Computed values

r2SCAN predicts that PtGeO$_4$ [P2/m, monoclinic] has an average volume per atom of 10.1 Å3/atom.